Calculated properties

Calculations on TiN in Fm$\bar{3}$m (under [110] uniaxial tensile stress) with RPBE (remark: past the first instability in r2SCAN) yield a true stress at 15% elongation of 40.2 GPa, a true stress at 17.5% elongation of 42.9 GPa, a true stress at 20% elongation of 44.9 GPa, a true stress at 22.5% elongation of 46.0 GPa, a true stress at 25% elongation of 46.8 GPa and a true stress at 27.5% elongation of 47.5 GPa.
Calculations on SiO$_{2}$ in P3$_{1}$21 (alpha-quartz form, [10$\bar{1}$0] tensile test, cell otherwise relaxed) with DFT-PBEsol yield a true stress at 12.5% elongation of 13.4 GPa, a true stress at 15% elongation of 17.6 GPa, a true stress at 17.5% elongation of 22.0 GPa, a true stress at 20% elongation of 26.5 GPa, a true stress at 22.5% elongation of 31.1 GPa and a true stress at 25% elongation of 35.8 GPa.
Calculations on W in Im$\bar{3}$m (strained along the (110) plane normal, no lateral cell relaxation) with DFT-r2SCAN yield a true stress at 1.2% elongation of 6.27 GPa, a true stress at 3% elongation of 14.8 GPa, a true stress at 6% elongation of 26.9 GPa, a true stress at 9% elongation of 36.3 GPa, a true stress at 12% elongation of 43.1 GPa and a true stress at 15% elongation of 47.7 GPa.
With DFT-PBEsol, we obtain for GaAs in F-43m (in tension along [210], other stresses relaxed) a true stress at 15% elongation of 11.3 GPa, a true stress at 17.5% elongation of 12.2 GPa, a true stress at 20% elongation of 12.6 GPa, a true stress at 21% elongation of 12.7 GPa, a true stress at 22.5% elongation of 12.6 GPa and a true stress at 23.8% elongation of 12.4 GPa.
With DFT-r2SCAN, we obtain for PtAl$_{2}$ in Fm$\bar{3}$m (fluorite lattice, pulled along [111], free to deform laterally and in shear) a true stress at 15% elongation of 13.9 GPa.
Calculations on an ordered alloy with Mg on 1 of 16 Si sites in Si in Fd-3m (neutral Si15Mg cell of symmetry F-43m, in tension along [111], other stresses relaxed) with DFT-PBEsol (remark: the structure may change to another form before the highest stress) yield a true stress at 17.5% elongation of 14.3 GPa, a true stress at 18.8% elongation of 13.7 GPa and a true stress at 20% elongation of 14.5 GPa.
Calculations on C in Fd-3m (in tension along [110], other stresses relaxed) with RPBE yield a true stress at 15% elongation of 98.7 GPa and a true stress at 17.5% elongation of 104.9 GPa.
With RPBE, we obtain for TaN in Fm$\bar{3}$m (under [110] uniaxial tensile stress) (remark: in r2SCAN the structure is unstable, or nearly so, even before it's strained) a true stress at 1% elongation of 1.64 GPa, a true stress at 2.5% elongation of 4.44 GPa, a true stress at 5% elongation of 8.05 GPa, a true stress at 6.2% elongation of 9.55 GPa, a true stress at 6.9% elongation of 9.96 GPa and a true stress at 7.5% elongation of 9.84 GPa.
Calculations on InP in F$\bar{4}$3m (relaxed [100] tensile loading at a fixed hydrostatic pressure of −2 GPa, stress and strain measured from equilibrium at that pressure) with DFT-PBEsol yield a true stress at 15% elongation of 9.91 GPa, a true stress at 17.5% elongation of 11.5 GPa, a true stress at 20% elongation of 13.0 GPa, a true stress at 22.5% elongation of 14.2 GPa, a true stress at 25% elongation of 15.3 GPa and a true stress at 27.5% elongation of 16.0 GPa.
Calculations on Pd$_{2}$Al$_{3}$ in P$\bar{3}$m1 (D513 structure, in tension along [0001], other stresses relaxed) with RPBE yield a true stress at 1% elongation of 1.92 GPa, a true stress at 2.5% elongation of 4.51 GPa, a true stress at 5% elongation of 7.70 GPa, a true stress at 7.5% elongation of 9.91 GPa, a true stress at 10% elongation of 11.4 GPa and a true stress at 12.5% elongation of 12.6 GPa.
Calculations on MoSi$_{2}$ in I4/mmm (C11b phase, under uniaxial tensile stress along [111]) with RPBE (remark: past the first instability in r2SCAN) yield a true stress at 12.5% elongation of 33.0 GPa, a true stress at 15% elongation of 35.1 GPa, a true stress at 16.8% elongation of 35.5 GPa, a true stress at 17.5% elongation of 35.5 GPa, a true stress at 18.8% elongation of 34.8 GPa and a true stress at 20% elongation of 32.9 GPa.
Calculations on SiC in P6$_{3}$mc (4H polytype, [2$\bar{1}$$\bar{1}$0] uniaxial tension, all other stress components zero) with RPBE yield a true stress at 15% elongation of 44.4 GPa, a true stress at 17.5% elongation of 47.9 GPa, a true stress at 20% elongation of 50.4 GPa, a true stress at 22.5% elongation of 52.2 GPa, a true stress at 25% elongation of 53.1 GPa and a true stress at 27.5% elongation of 53.5 GPa.